Calculations on the reaction RuCpEt(CO)2 → Ru(C5H5)Et(CO)* + CO (RuCpEt(CO)2 = dicarbonyl(cyclopentadienyl)(ethyl)ruthenium) at a full inhibitor layer of bis(dimethylamino)dimethylsilane (bound by SiMe2(NMe2)2 + H* → SiC4H12N* + C2H7N; 2.1 per nm²), less one molecule per cell, on a-SiO2 with a surface OH coverage of 4.1 per nm² (1.45 nm² supercell, gas pressure 10 Pa) with transition-state theory on rev-vdW-DF2//r2SCAN+rVV10 (remark: not checked against measurements; from a constrained structure, not a true saddle; one patch of a glass that a learned potential made; the reference layer relaxed to a lower form; the slab has a lower form; with estimated vibrations) yield a log10 of the rate constant from the adsorbed state in s⁻¹ at 250 °C of -12.7.

Calculations on the reaction Ru(tmm)(CO)3 → Ru(CO)3* + tmm* (Ru(tmm)(CO)3 = tricarbonyl(trimethylenemethane)ruthenium) at a full inhibitor layer of 1,2,4-triazole (bound by triazole → C2H2N3* + ½ H2; 5.4 per nm²) on clean (111) surface of copper (1.48 nm² supercell, gas pressure 10 Pa) with transition-state theory on rev-vdW-DF2//r2SCAN+rVV10 (remark: not checked against measurements; a lower path may exist; from a constrained structure, not a true saddle; the inhibitors move aside, over an unknown barrier; with estimated vibrations) yield a log10 of the rate constant from the adsorbed state in s⁻¹ at 250 °C of -8.0.

Calculations on the reaction [C8H17S]* + Hf(NMe2)4 → NMe2* + [C8H17S]Hf(NMe2)3 (Hf(NMe2)4 = tetrakis(dimethylamido)hafnium) at a full inhibitor layer of 1-octanethiol (bound by OctSH → C8H17S* + ½ H2; 6.1 per nm²), less one molecule per cell, on clean (110) surface of tungsten (1.48 nm² supercell, gas pressure 10 Pa) with transition-state theory on rev-vdW-DF2//r2SCAN+rVV10 (remark: not checked against measurements; an inhibitor lifts off the surface, over an unknown barrier; from a constrained structure, not a true saddle; with estimated vibrations) yield a log10 of the rate constant from the adsorbed state in s⁻¹ at 250 °C of -54.8.

With transition-state theory on rev-vdW-DF2//r2SCAN+rVV10, we obtain for the reaction [C4H7O]* + MoCl5 → Cl* + [C4H7O]MoCl4* at a full inhibitor layer of butanal (bound by butanal → C4H7O* + ½ H2; 6.1 per nm²) on clean (0001) surface of cobalt (1.47 nm² supercell, gas pressure 10 Pa) (remark: not checked against measurements; a structure isn't fully relaxed; an upper limit; from a constrained structure, not a true saddle; the adsorbed precursor is ionized, so this holds only at about one per cell; the top may be a constrained point on the way into the layer; the true top may be higher; with estimated vibrations) a log10 of the rate constant from the adsorbed state in s⁻¹ at 400 °C of -15.9.

Calculations on the reaction HfCl4 → HfCl3* + Cl* at a full inhibitor layer of benzoic acid (bound by PhCOOH + OH* → C7H5O2* + H2O; 5.0 per nm²), less one molecule per cell, on amorphous HfO2 with 6.7 OH per nm² (1.19 nm² cell, gas at 10 Pa) with transition-state theory on rev-vdW-DF2//r2SCAN+rVV10 (remark: not checked against measurements; from a constrained structure, not a true saddle; one patch of a glass that a learned potential made; the top may be a constrained point on the way into the layer; with estimated vibrations) yield a log10 of the rate constant from the adsorbed state in s⁻¹ at 250 °C of 3.6.

Calculations on the reaction Hf(NMe2)4 → HfC6H18N3* + C2H6N* (Hf(NMe2)4 = tetrakis(dimethylamido)hafnium) at a full inhibitor layer of aniline (bound by aniline → C6H6N* + ½ H2; 3.9 per nm²), less one molecule per cell, on (110)-oriented Mo with a (2×1) superstructure of O in threefold hollows (one O per two surface Mo atoms) (1.82 nm² supercell, gas pressure 10 Pa) with transition-state theory on optB88-vdW//r2SCAN+rVV10 (remark: not checked against measurements; from a constrained structure, not a true saddle; the inhibitors move aside, over an unknown barrier; the top may be a constrained point on the way into the layer; with estimated vibrations) yield a log10 of the rate constant from the adsorbed state in s⁻¹ at 250 °C of -12.0.

Calculations on the reaction MoO2Cl2 → MoOCl2* + O* at a full inhibitor layer of aniline (bound by aniline → C6H6N* + ½ H2; 3.0 per nm²) on bare Rh(111) (0.99 nm² cell, gas at 10 Pa) with transition-state theory on rev-vdW-DF2//r2SCAN+rVV10 (remark: not checked against measurements; an unconfirmed saddle; its electronic state is in doubt; r2SCAN+rVV10's magnetism here may be an artefact; with estimated vibrations) yield a log10 of the rate constant from the adsorbed state in s⁻¹ at 400 °C of 2.1.

Calculations on the reaction Mo(CO)2(NO)* + H2 → MoH(CO)2(NO)* + H* (with that H on an atom that held the fragment) on β-Si3N4(0001) with 6.0 OH and 6.0 NH per nm², carrying the product of O-H* + Mo(MeCp)(CO)2(NO) → O-Mo(CO)2(NO)* + MeCpH (1.50 nm² cell, gas at 10 Pa) with transition-state theory on optB88-vdW//r2SCAN+rVV10 (remark: not checked against measurements; the precursor's own reaction is doubtful; the slab has a lower form; with estimated vibrations) yield a log10 of the rate constant from the adsorbed state in s⁻¹ at 250 °C of 2.9.